First-principles data

Task: estimate the MS2 result for a neutral Na-on-Zr antisite in Na2MgZrSe4 (space group P2/m) (32-atom cell, from the pure elements) (remark: doubtful: it includes the strain energy of another functional's geometry).
Answer: defect formation energy 5.05 eV

Task: estimate the r2SCAN+D3(BJ)-ATM result for neutral v_N (site 2 of 4) in barium niobium nitride Ba₂NbN₃ (space group C2/c, no. 15) (24-atom cell, from the pure elements) (remark: doubtful: it includes the strain energy of another functional's geometry).
Answer: defect formation energy 3.78 eV

Task: estimate the r2SCAN+rVV10 result for a neutral Co-on-Ta antisite in TaCo7 (space group Fm-3m) (32-atom cell, Ta-rich).
Answer: defect formation energy -0.40 eV

Q: What does AM05 give for a neutral Si-on-C antisite (next to 3 Si and 1 Ti) in TiSi4C5 (space group I-4) (40-atom cell, from the pure elements) (remark: doubtful: it includes the strain energy of another functional's geometry)?
A: The defect formation energy is 2.93 eV.

Task: estimate the r2SCAN result for neutral v_Se in cesium copper selenide CsCuSe (space group Cmcm, no. 63) (36-atom cell, from the pure elements).
Answer: defect formation energy 3.67 eV

Task: estimate the MACE-MPA-0 (machine-learned potential) result for neutral v_P in AgHgPS₄ (space group Pc, no. 7) (28-atom cell, from the pure elements).
Answer: defect formation energy 2.22 eV

Q: What does optB88-vdW give for neutral Agᵢ in Ag-Cu compound Ag₇Cu₂ (space group C2/m, no. 12) (36-atom cell, Cu-rich) (remark: doubtful: it includes the strain energy of another functional's geometry)?
A: The defect formation energy is 2.37 eV.

Q: What does HSE06 give for neutral v_Zn in magnesium cadmium zinc oxide MgCdZn₂O₄ (space group P-42m, no. 111) (32-atom cell, from the pure elements) (remark: doubtful: it includes the strain energy of another functional's geometry)?
A: The defect formation energy is 6.95 eV.

Task: estimate the TPSS result for neutral v_O (site 3 of 3) in calcium magnesium oxide CaMg₃O₄ (space group Pmmm, no. 47) (32-atom cell, from the pure elements) (remark: doubtful: it includes the strain energy of another functional's geometry).
Answer: defect formation energy 6.74 eV

Q: What does HSE06 give for a neutral Pd vacancy (site 2 of 3) in Ca4RhPd3 (space group P4/mmm) (32-atom cell, from the pure elements) (remark: doubtful: it includes the strain energy of another functional's geometry)?
A: The defect formation energy is 1.26 eV.

Task: estimate the optB88-vdW result for neutral Zn_Hg in Hg₂Zn₃S₄Se (space group I-4m2, no. 119) (30-atom cell, from the pure elements) (remark: doubtful: it includes the strain energy of another functional's geometry).
Answer: defect formation energy -1.28 eV

Task: estimate the MACE-MPA-0+D3(BJ) (machine-learned potential) result for neutral v_O (site 1 of 2) in potassium rhodium oxide K₄RhO₅ (space group I4, no. 79) (30-atom cell, from the pure elements).
Answer: defect formation energy 1.04 eV

Task: estimate the AM05 result for neutral Biᵢ in Mg-In-Bi compound MgInBi (space group F-43m, no. 216) (24-atom cell, from the pure elements) (remark: doubtful: it includes the strain energy of another functional's geometry).
Answer: defect formation energy 1.19 eV

Task: estimate the AM05 result for neutral Ga_I (next to 2 Ga, 3 K and 1 Na) in potassium sodium gallium iodide K₂NaGaI₄ (space group P2/m, no. 10) (32-atom cell, from the pure elements) (remark: doubtful: it includes the strain energy of another functional's geometry).
Answer: defect formation energy 4.20 eV

Q: What does BEEF-vdW give for a neutral Al-on-Co antisite in Co2AlGe (space group Fm-3m) (32-atom cell, from the pure elements) (remark: doubtful: it includes the strain energy of another functional's geometry)?
A: The defect formation energy is 2.24 eV.

Q: What does PBEsol give for a neutral Te vacancy (next to 1 Hf and 2 Ti) in a sheet of Hf2TiSe2Te4 (27-atom cell, from the pure elements)?
A: The defect formation energy is 1.92 eV.

Q: What does PBEsol give for neutral v_Pd (site 3 of 3) in palladium boride Pd₇B₃ (space group P6₃mc, no. 186) (40-atom cell, Pd-rich)?
A: The defect formation energy is 1.57 eV.

Q: What does r2SCAN give for a neutral Ta interstitial in TaSnPt2Se8 (space group Pm) (24-atom cell, from the pure elements) (remark: doubtful: it includes the strain energy of another functional's geometry)?
A: The defect formation energy is 0.78 eV.

Q: What does WC give for neutral v_Cr in gold chromium gallium sulfide AuCr₄GaS₈ (space group F-43m, no. 216) (28-atom cell, from the pure elements) (remark: not the ground state; doubtful: it includes the strain energy of another functional's geometry)?
A: The defect formation energy is 3.35 eV.

Q: What does LDA give for neutral Zn_Ge in calcium zinc germanide CaZnGe (space group P6₃/mmc, no. 194) (24-atom cell, from the pure elements) (remark: doubtful: it includes the strain energy of another functional's geometry)?
A: The defect formation energy is 1.54 eV.

Task: estimate the HSE06 result for neutral Seᵢ in MnSe₂O₅ (space group C2/c, no. 15) (32-atom cell, from the pure elements).
Answer: defect formation energy 3.08 eV

Q: What does PBEsol give for neutral v_P in ThP₂S₆ (space group P4₂/m, no. 84) (36-atom cell, from the pure elements)?
A: The defect formation energy is 2.97 eV.

Task: estimate the LDA result for neutral In_Sc (site 1 of 4) in scandium indium nitride Sc₇InN₈ (space group Pmmm, no. 47) (32-atom cell, from the pure elements) (remark: doubtful: it includes the strain energy of another functional's geometry).
Answer: defect formation energy 4.76 eV

Q: What does PBEsol give for neutral Re_W in tungsten rhenium oxide W₂ReO₉ (space group Cmmm, no. 65) (24-atom cell, from the pure elements) (remark: doubtful: two programs disagree under PBEsol)?
A: The defect formation energy is 2.45 eV.